First-principles data

gaseous (tert-butylimido)tris(dimethylamido)tantalum (Ta(NtBu)(NMe2)3), Ta atom (bonded to 4 N), isolated molecule | HSE06 ΔSCF on r2SCAN+rVV10 geometries (remark: its lab check passed, but lacked some of these elements; less sure for a transition metal in a compound) | Ta 4f7/2 binding energy shift relative to Ta bonded to 5 Cl in gas-phase TaCl5: -4.95 eV
orthorhombic NiSi [Pnma, orthorhombic], unsupported nanowire of diameter 0.8 nm with its axis along [010], made, 14 atoms per repeat, as Ni7Si7, 300 K, current along the wire | PBEsol on rescaled r2SCAN geometries (remark: not checked against measurements; partly reconstructed from the ideal cut; functionals differ widely on its moments; its moments gain little, and may vanish with more k-points) | ballistic conductance G with a rigid -0.2 eV shift of the Fermi level: 2.92 G₀ | ballistic conductance G with a rigid -0.1 eV shift of the Fermi level: 3.18 G₀ | ballistic conductance G with a rigid +0.1 eV shift of the Fermi level: 4.26 G₀ | ballistic conductance G with a rigid +0.2 eV shift of the Fermi level: 3.93 G₀
Se + Kr system (two neutral atoms in free space), lowest electronic state found, relative to the separate atoms | scalar-relativistic LDA (remark: not checked against measurements) | potential energy of interaction with the atoms 1.3 Å apart: 45.36 eV | potential energy of interaction with the atoms 1.4 Å apart: 29.80 eV | potential energy of interaction with the atoms 1.5 Å apart: 19.38 eV | potential energy of interaction with the atoms 1.6 Å apart: 12.46 eV | potential energy of interaction with the atoms 1.8 Å apart: 4.910 eV | potential energy of interaction with the atoms 2 Å apart: 1.770 eV
ZnSe [F-43m], antiphase boundary on (110), after sliding sideways from the ideal structure, with 2×10²⁰ free holes per cm³ | DFT (r2SCAN) | excess volume per unit fault area, ΔV/A: 0.141 Å
a-Si3N4 surface at coverages of 4.3 nm⁻² for NH2 and 4.3 nm⁻² for NH, O atom (bonded to N and Si of the surface) of adsorbed atomic O, coverage 0.86 per nm² | PBEsol ΔSCF on r2SCAN+rVV10 geometries (remark: not checked against measurements; one small patch, and a learned potential made the glass; the surface is metastable, as it has a lower form; a bond of the surface opens; less sure, as electrons probably drifted into a level that the hole pulls down) | O 1s binding energy shift relative to O bonded to 2 H in gas-phase H2O: -3.93 eV
an extra Al atom in borophosphosilicate glass with three B and two P to 14 Si, charge 0, mean over cells | DD-PBE0 on r2SCAN geometries (remark: not checked against measurements; the glass is a bond-switching model; charge or spin leaves the guest in some cells; a saddle is unconfirmed; a lower path may be missing) | migration barrier over 10 Å from the lowest-energy site: 5.36 eV
gas-phase reaction SiF3CH3 → CH3F + SiF2 | PBE0-D3(BJ) | modulus of the imaginary harmonic frequency of the transition structure: 596 cm⁻¹ | transition-state Si–C bond length for the bond being broken: 2.542 Å | transition-state Si–F bond length for the bond being broken: 1.765 Å | C-F bond length in the transition state (forming bond): 1.825 Å
Br + Hg system (two neutral atoms in free space), lowest electronic state found, relative to the separate atoms | scalar-relativistic PBE0 (remark: not checked against measurements) | potential energy of interaction with the atoms 0.35 Å apart: 9573.9 eV | potential energy of interaction with the atoms 0.4 Å apart: 6608.7 eV | potential energy of interaction with the atoms 0.45 Å apart: 4662.8 eV | potential energy of interaction with the atoms 0.5 Å apart: 3317.9 eV | potential energy of interaction with the atoms 0.6 Å apart: 1770.3 eV | potential energy of interaction with the atoms 0.7 Å apart: 1024.6 eV
gaseous Si2H6⁻, doublet, anion of: disilane | ωB97X-D3(BJ) (remark: the ion is at best metastable) | smallest silicon–hydrogen internuclear separation (central atom to ligand): 1.508 Å | center-to-ligand d_max(Si–H): 1.559 Å | r(Si-Si): 2.480 Å | smallest H-Si-H angle (at the central atom): 99 degrees | largest H-Si-H angle (at the central atom): 104 degrees | smallest H-Si-Si angle (at the central atom): 103 degrees
amorphous In-Ga-Zn-O (In:Ga:Zn = 1:4:1), H atom (neighbours Ga at 1.57 Å (which has 4 O); nearest O at 2.47 and 2.63 Å) at an O vacancy holding one H (charge 0; as H on metal; the missing O was bonded to 2 Ga; nearest metals Ga at 1.8 Å, Ga at 2.5 Å, Zn at 2.7 Å, Ga at 2.8 Å and Zn at 3.0 Å) | DFT (r2SCAN) (remark: not checked against measurements; a learned potential made the glass; this form is never the stable one in HSE06) | ¹H isotropic hyperfine coupling constant: 9 MHz | ¹H hyperfine coupling tensor principal component (smallest in magnitude): 7.3 MHz | intermediate-magnitude principal value of the ¹H hyperfine tensor: 7.6 MHz | principal value of A(¹H) with the largest magnitude: 12.0 MHz
amorphous SiOCN with 11% H (modelled as Si40O40N18C10H14), one HCl molecule, at one cell's bottleneck, in a ring of 8 Si, 1 C, 2 N and 5 O atoms, centred 2.19 Å from the nearest atom of the undisturbed glass, closest contact H to H 2.09 Å | rev-vdW-DF2 on r2SCAN+rVV10 geometries (remark: not checked against measurements; the glass is a bond-switching model; for the intact gas, which may also react with the glass) | bottleneck energy of the easiest permeation path through the glass, relative to the permeant in vacuum: 0.55 eV | overall diffusion barrier along the optimal minimum-energy path (MEP) through the glass, referenced to the lowest-energy site: 1.03 eV
amorphous Al2O3 surface with an OH density of 7.2 nm⁻², reaction O-[C4H12NSi]* + Mo(NtBu)2(NMe2)2 → O-Mo(NtBu)2(NMe2)* + [C4H12NSi]NMe2 (Mo(NtBu)2(NMe2)2 = bis(tert-butylimido)bis(dimethylamido)molybdenum) at a full inhibitor layer of bis(dimethylamino)dimethylsilane (bound by SiMe2(NMe2)2 + H* → SiC4H12N* + C2H7N; 1.8 per nm²), less one molecule per cell,, 1.11 nm² cell | HSE06-D3(BJ)//r2SCAN+rVV10 (remark: not checked against measurements; an unconfirmed saddle; crowded by its periodic images; one patch of a glass that a learned potential made; other bonds change too; the slab has a lower form) | E_TS − E_IS, with the adsorbed state as initial state (IS): 1.81 eV
amorphous Si2N2O with 1.7 NH2, 3.4 OH and 3.4 NH per nm², reaction N-H* + PCl3 → N-PCl2* + HCl, 1.18 nm² cell, gas at 10 Pa | transition-state theory on rev-vdW-DF2//r2SCAN+rVV10 (remark: this method missed its lab check on sticking probabilities; its edge-sharing tetrahedra may be unusually reactive; one patch of a glass that a learned potential made; the adsorbed by-product has given its proton to another atom; the saddle covers only part of the step; the slab has a lower form) | log₁₀ of the net reaction rate per surface site (s⁻¹) at 150 °C, side reactions ignored: -6.6 | log₁₀ of the net reaction rate per surface site (s⁻¹) at 250 °C, side reactions ignored: -5.5 | log₁₀ of the net reaction rate per surface site (s⁻¹) at 350 °C, side reactions ignored: -4.8 | log₁₀ of the net reaction rate per surface site (s⁻¹) at 450 °C, side reactions ignored: -4.2
O-site vacancy in the amorphous phase of Ga2O3, 180-atom sample no. 5, Fermi level at the conduction band minimum, against ½O2 | hybrid DFT (HSE06) (remark: a learned potential made the glass; not checked against measurements; corrected for the glass's own relaxation) | site-minimum formation energy, charge +2: 3.15 eV | site-minimum formation energy, charge 0: 2.72 eV
the reaction Ru(cymene)(chd)* → Ru(chd)* + cymene* on Ru(0001) precovered with 0.6 cymene per nm², 1.59 nm² cell, chd: 1,3-cyclohexadiene, cymene: p-cymene | rev-vdW-DF2 (remark: the barrier may be too high, as the path starts above the reactants' lowest state) | transition-state Ru–C bond length for the bond being broken: 2.19 Å | imaginary frequency of the transition state (magnitude, rigid slab): 56 cm⁻¹ | Q_ads^TS (Bader, net): -0.45 e | ZPE correction to E_a,fwd: -0.07 eV
tetragonal HfSiO4 [I41/amd, tetragonal], hafnium-site tin (Sn_Hf), charge -2, atom: Si with 4 O at 1.60 to 1.64 Å, 3.0 Å from the defect | PBEsol ΔSCF on r2SCAN geometries (remark: such values missed their lab check; the frozen core may make Si's shifts 10 to 20% too large) | Si 2p core-level shift (CLS) referenced to the ideal bulk crystal: -0.85 eV
InSb, magnesium interstitial defect (Mg_i), with the pure elements as reservoirs | rev-vdW-DF2 with HSE06 band edges (remark: an unsure finite-size correction; a lower state may be missing; not checked against measurements) | formation energy with the Fermi level at midgap: 0.06 eV | favoured charge state with the Fermi energy at the middle of the band gap: 2 e
bare Mo(110) surface, reaction MoO2(acac)2 → MoO(acac)2* + O* (MoO2(acac)2 = bis(acetylacetonato)dioxomolybdenum) at a full inhibitor layer of acetic acid (bound by AcOH → C2H3O* + O* + ½ H2; 3.9 per nm²), 1.54 nm² cell, gas at 10 Pa | transition-state theory on optB88-vdW//r2SCAN+rVV10 (remark: not checked against measurements; other bonds change too; with estimated vibrations) | log10 of the rate constant of the reverse reaction in s⁻¹ at 250 °C: 5.2
gas-phase dissociative ionization e⁻ + GaMe(SMe) → Ga(SMe)⁺ + CH3 + 2 e⁻ | CCSD(T)//ωB97X-D3(BJ) (remark: not checked against measurements) | reaction threshold energy from thermochemistry at 0 K: 9.49 eV
Cu substituting for Co at the coincidence interface of Si-terminated CoSi2(111) with N-terminated WC-type TaN(0001), substituting for Co 1.0 Å from the interface plane, one solute atom per 0.86 nm², matched at 7:12 surface cells, rotated by 10.9°, TaN strained by -2.2% and -2.2% | DFT (r2SCAN) (remark: not checked against measurements; an idealized interface, with no sites tried inside the TaN; a lower structure may exist; the clean interface may be only metastable) | E_seg relative to a substitutional site in bulk CoSi2 (negative if bound): -0.10 eV
Si(001)-2x1:H containing one Ge atom in the subsurface position right below the reaction site, reaction GeH4(g) + H* → GeH3* + H2(g) (exchange with a surface group; the molecule's Ge atom gives one of its own H atoms to the leaving group, and takes the surface's) at a surface Si atom, 2.36 nm² cell | rev-vdW-DF2//r2SCAN+rVV10 (remark: not checked against measurements) | E_ads before reaction (negative = bound): -0.19 eV | overall reaction energy, from separated reactants to separated products: -0.34 eV | product-complex energy relative to the separated reactants (products adsorbed, not yet desorbed): -0.37 eV | energy cost of desorbing the gaseous product from the surface: 0.02 eV
H2PO4⁻-mediated Al–O bond cleavage in the Al(OH)2(H2O)-OSi(OH)3 cluster model of aluminum silicate in aqueous solution, 3 further explicit waters, etchant at 1 mol/L, a path on which the metal first binds the new group | ωB97M-V/SMD//B3LYP-D4 (remark: this method missed its lab check; the change with temperature is unreliable; the metal has fewer neighbors than in many solids, so may react far more easily than its film; the metal may hold too few waters; ωB97M-V's barriers on metals are below measured ones; forms with a further bridge, which can be much lower, were left out) | Δ‡G at 80 °C (greatest increase from the reactants or any preceding local minimum): 43.8 kJ mol⁻¹ | decadic logarithm of the Eyring–Polanyi rate per bond in s⁻¹ at 80 °C with etchant at 1 mol dm⁻³: 6.4 | Δ‡G at 160 °C (greatest increase from the reactants or any preceding local minimum): 44.8 kJ mol⁻¹ | decadic logarithm of the Eyring–Polanyi rate per bond in s⁻¹ at 160 °C with etchant at 1 mol dm⁻³: 7.6
amorphous In-Zn oxide (In:Zn = 1:3), O atom (bonded to 2 In and 2 Zn at 1.99 to 2.30 Å), defect-free, quenched sample 4 | LAK on r2SCAN geometries (remark: such values missed their lab check; a learned potential made the glass) | C_Q (e²qQ/h) of ¹⁷O: 1.86 MHz
the gas-phase dissociative ionization e⁻ + SnMeF → SnF⁺ + CH3 + 2 e⁻ | CCSD(T)//ωB97X-D3(BJ) (remark: not checked against measurements) | reaction threshold energy from thermochemistry at 0 K: 9.66 eV